Simulation summary

Si4CSn2Ge (Cm); LDA; density of states within about 0.4 eV of the Fermi energy 0.190 states/eV per atom